Computed values

| Formula | Space group | Case | Functional | WF [eV] |
|---|---|---|---|---|
| Ca<sub>2</sub>AlSi(0 1 0) surface | Amm2 | 19.9 Å film | GGA-PBEsol | 3.37 |